| crystal | space group | system | theory | remark | result |
|---|---|---|---|---|---|
| indium gallium phosphide (InGa₂P₃) | Cmc2₁ | -1.2% biaxial strain in the (100) plane | GGA-PBEsol | - | lowest optical phonon at the zone centre (negative if imaginary) 49.96 cm⁻¹ |
| AlPSe₄ | I4̄ | - | GGA-PBEsol | without LO-TO splitting | highest zone-center phonon 423 cm-1 |
| La₄O₄BrClI₂ | I4mm | - | GGA-PBEsol | doubtful: it relaxed to a cell whose proportions differ from the given one's by over 8% | formation energy -3.04 eV/atom |
| rubidium lanthanum bismuth telluride (Rb₂LaBiTe₄) | P2/m | - | vdW-DF3-opt1 | - | computed band gap 1.44 eV |
| Pd2AuZn3 | P4/mmm | +0.5% biaxial strain in the (001) plane | PET-OMAD-S (machine-learned potential) | - | energy relative to the unstrained cell 0.163 meV/atom; mean in-plane stress, positive in tension 0.361 GPa |
| potassium gold selenide (KAuSe) | Cmcm | - | vdW-DF-C09 | doubtful: it relaxed to a cell whose proportions differ from the given one's by over 8% | hole mass (harmonic mean over directions) 0.735 m_e |
| strontium niobium oxide (SrNb₂O₆) | Pbam | - | GGA-PBEsol | - | mean electronic relative permittivity 5.213; long-wavelength refractive index (mean over directions) 2.283 |
| V7Mo | I4/mmm | - | OFR2 | - | volume 13.4 Å³/atom |
| intermetallic W₅Mo₄ | I4/mmm | -3% biaxial strain in the (100) plane | r2SCAN meta-GGA | without LO-TO splitting | highest zone-center phonon 275 cm-1 |
| ordered Sn₀.₃₇₅Ge₀.₆₂₅ | P4̄m2 | -0.75% biaxial strain in the (110) plane | GGA-PBEsol | - | density of states within about 0.2 eV of the Fermi level 0.064 states/eV per atom; energy relative to the unstrained cell 0.877 meV/atom; mean in-plane stress, positive in tension -0.709 GPa |
| gallium aluminum phosphide (GaAl₂P₃) | P3m1 | -2.4% uniaxial strain along [0001], other dimensions held | r2SCAN meta-GGA | - | mean distance to the nearest neighbour 2.334 Å; shortest distance from Al to its first shell of neighbours 2.331 Å; longest distance from Al to its first shell of neighbours 2.352 Å |
| Sr₃PCl₃ | Pm3̄m | - | BEEF-vdW | - | bulk modulus 33 GPa |
| CsKPdI2Cl2 | P2/m | - | r2SCAN meta-GGA | - | hole mass (harmonic mean over directions) 1.473 m_e; highest zone-centre vibration of the computed cell 308.7 cm⁻¹ |
| SbTeSe | P1̄ | - | GGA-PBEsol | - | computed band gap 0.00 eV |
| intermetallic NbCuZn | P6̄m2 | - | GGA-PBEsol | - | resistivity at 300 K 34.9 μΩ cm |
| Sr₂CuO₂I | R3̄m | - | GGA-PBEsol | - | computed smallest direct gap 2.439 eV |